- TaCl5 adsorbed on amorphous HfO2 with 6.7 F per nm², coverage 0.84 per nm², intact: r2SCAN+rVV10 (remark: one small patch, and a learned potential made the glass; the surface is metastable, as it has a lower form) length of the shortest adsorbate-to-surface Cl-Hf bond 2.74 Å, length of the shortest adsorbate-to-surface Ta-F bond 2.04 Å, maximum change in Ta–Cl bond length upon adsorption 0.185 Å